Simulation summary

PBEsol gives the band of the Mo-O stretch of O bonded to Mo (one mode per cell) at the reacting site after the step N-H* + MoO2Cl2 → N-MoO2Cl* + HCl on aminated monoclinic HfO2(001), with 3.8 bridging NH2 and 3.8 bridging OH per nm² (1.1 nm² cell) (remark: not checked against measurements; the product may have lower forms) an IIR per cell (E ⊥ surface) of 71 km/mol.
PBEsol predicts that the band of the rock of CH3 bonded to Si (the 3rd highest in wavenumber of 3 such; one mode per cell) at the reacting site before the step O-SiMe3* + InMe3 → O-InMe2* + SiMe4 (earlier: SiMe3(NMe2) binds at O-H and loses NMe2 as HNMe2) on SiO2(101) (α-cristobalite, 4.9 single silanols/nm²) (1.6 nm² cell) (remark: not checked against measurements; less sure, as it couples to atoms that were held) has an IIR per cell (E ⊥ surface) of 0.2 km/mol.